Simulation summary

Calculations on a substitutional Mn atom in diamond (carbon) (charge +1, spin 1, about C3v symmetry, nucleus: C with 4 C at 1.51 to 1.55 Å, 2.56 Å from the atom with the most spin, mean of 12 alike) with r2SCAN on HSE06 geometries (remark: in a test radical the isotropic part was over 25% off the all-electron value) yield an isotropic ¹³C hyperfine coupling a of 12.0 MHz and an axial ¹³C hyperfine coupling b (A∥ = a + 2b) of 1.78 MHz.
Calculations on the point defect Mo_{Si} in 3C-silicon carbide (3C polytype, charge 0, spin 1, about Td symmetry, nucleus: C with 3 Si at 1.87 Å and 1 Mo at 2.03 Å, 2.03 Å from the atom with the most spin, mean of 4 alike) with DD-PBE0 on HSE06 geometries yield an isotropic ¹³C hyperfine coupling a of -12.7 MHz, an axial ¹³C hyperfine coupling b (A∥ = a + 2b) of -0.31 MHz and a net spin on the atom (in its Voronoi cell) of 0.036 electrons.